* ordered In0.5Al0.5As [R3m], free carriers (electrons): HSE06 with spin–orbit coupling peak relaxation-time-normalized power factor at 300 K 5.7 ×10¹⁰ W/(m K² s), peak relaxation-time-normalized power factor at 600 K 21 ×10¹⁰ W/(m K² s), peak relaxation-time-normalized power factor at 900 K 45 ×10¹⁰ W/(m K² s)
* InSe3 [P1]: r2SCAN with spin–orbit coupling (remark: The undoped crystal's own electrons and holes change the coefficient by 10 μV/K or more up to 10¹⁹ per cm³ at 900 K, and the second set's often at heavier doping and lower temperature too. Those values, of which some even have their sign reversed, hang on the gap, and on giving electrons and holes the same relaxation time. r2SCAN usually makes a gap too narrow. HSE06 gives these bands a gap of 1.40 eV) ratio of electrical conductivity to relaxation time at 600 K without doping 0.0014 ×10¹⁸ per Ω m s, ratio of electrical conductivity to relaxation time at 900 K without doping 0.044 ×10¹⁸ per Ω m s
* Sr2Zr3O8 [C2/m], at 300 K: r2SCAN phonon frequency below which 50% of the heat is carried for a grain size of 100 nm 74 1/cm, phonon frequency below which 90% of the heat is carried for a grain size of 100 nm 213 1/cm
* SnNaN [P63mc]: r2SCAN and r2SCAN+rVV10 largest electro-optic tensor element r_ij 0.79 pm/V, (n³r)_max 13.8 pm/V, max. EO figure of merit n³r/ε_r (ε_r parallel to the field) 1.00 pm/V
* SnCrO4 [C2/m], at 300 K: r2SCAN+U phonon thermal conductivity along the a axis 20 W m⁻¹ K⁻¹, lattice thermal conductivity along the b axis 27 W m⁻¹ K⁻¹, lattice thermal conductivity along the c axis 38 W m⁻¹ K⁻¹
* NbTaSnO6 [Cm], free carriers (electrons): r2SCAN with spin–orbit coupling thermopower at 300 K for a doping level of 1e+18 cm⁻³ -559 μV/K, thermopower at 300 K for a doping level of 1e+19 cm⁻³ -362 μV/K, thermopower at 300 K for a doping level of 1e+20 cm⁻³ -177 μV/K, thermopower at 300 K for a doping level of 1e+21 cm⁻³ -56 μV/K
* Al2Te5 [I4/m], at 300 K: r2SCAN+rVV10 median free path of the heat carriers 54 nm, median group velocity of heat-carrying phonons 1.7 km/s, median lifetime of heat-carrying phonons 28 ps
* Li2Si2O5 [Ccc2]: r2SCAN optical dielectric constant 2.41, ionic permittivity 2.52, optical refractive index 1.55, optical anisotropy Δn 0.012, electronic zero-frequency reflectivity R(0) 0.047, high-frequency polarizability α_∞ 7.75 Å³ per formula unit [measured: refractive index 1.547 (low-temperature form, at 589 nm, least principal value)]
* CdHg2S3 [Cc], free carriers (electrons): HSE06 with spin–orbit coupling peak relaxation-time-normalized power factor at 300 K 1.2 ×10¹⁰ W/(m K² s), peak relaxation-time-normalized power factor at 600 K 3.3 ×10¹⁰ W/(m K² s), peak relaxation-time-normalized power factor at 900 K 6.0 ×10¹⁰ W/(m K² s)
* In2BaP2 [P63/mmc]: r2SCAN+rVV10 (remark: without LO-TO splitting) highest phonon wavenumber at q = 0 (without LO–TO splitting) 274 1/cm
* Cu2Ba2TeSF2 [P4mm], free holes: r2SCAN with spin–orbit coupling thermopower at 300 K for a doping level of 1e+18 cm⁻³ 523 μV/K, thermopower at 300 K for a doping level of 1e+19 cm⁻³ 326 μV/K, thermopower at 300 K for a doping level of 1e+20 cm⁻³ 140 μV/K, thermopower at 300 K for a doping level of 1e+21 cm⁻³ 58 μV/K
* hexagonal perovskite NiBaO3, free holes: r2SCAN+U with spin–orbit coupling thermopower at 600 K for a doping level of 1e+18 cm⁻³ 839 μV/K, thermopower at 600 K for a doping level of 1e+19 cm⁻³ 641 μV/K, thermopower at 600 K for a doping level of 1e+20 cm⁻³ 443 μV/K, thermopower at 600 K for a doping level of 1e+21 cm⁻³ 252 μV/K
* pyrochlore Lu2Ge2O7 [Fd-3m], at 600 K: r2SCAN phonon frequency below which 50% of the heat is carried for a grain size of 100 nm 94 1/cm, phonon frequency below which 90% of the heat is carried for a grain size of 100 nm 416 1/cm
* Ag5LaBa2S6 [C2/m], free carriers (electrons): HSE06 with spin–orbit coupling peak relaxation-time-normalized power factor at 300 K 4.7 ×10¹⁰ W/(m K² s), peak relaxation-time-normalized power factor at 600 K 10 ×10¹⁰ W/(m K² s), peak relaxation-time-normalized power factor at 900 K 16 ×10¹⁰ W/(m K² s)
* WTa8 [I4/mmm]: r2SCAN electron–phonon mass-enhancement parameter λ 0.81, Σλ_ν/λ for the three lowest phonon branches (ν = 1–3) 19 %, superconducting transition temperature 5.6 K, anisotropic superconducting transition temperature 5.8 K, McMillan T_c 5.8 K, Tc (Allen-Dynes) 6.1 K
* Bi2Sr4O [I4/mmm]: r2SCAN+rVV10 (remark: has imaginary modes; without LO-TO splitting) highest phonon wavenumber at q = 0 (without LO–TO splitting) 290 1/cm